Simulation summary

compound & system & method & remark & k$_{B}$ T² d ln k$_{des}$/dT for molecular desorption at 400 °C [eV] & lg(A/s⁻¹) for desorption of the undissociated molecule, T = 400 °C & log10(k$_{des}$/s⁻¹) for molecular desorption at 250 °C & log10(k$_{des}$/s⁻¹) for molecular desorption at 400 °C & log10(k$_{des}$/s⁻¹) for molecular desorption at 550 °C \\
\hline
clean Cu(100) & MoCl5 adsorbed on a full inhibitor layer of aniline (bound by aniline → C6H6N* + ½ H2; 3.9 per nm²), less one molecule per cell,, surface cell area 1.01 nm² & transition-state theory on r²SCAN+rVV10 & not checked against measurements; the inhibitors move aside, over an unknown barrier; with estimated vibrations & 3.72 & 17.6 & -18.3 & -10.3 & -5.2 \\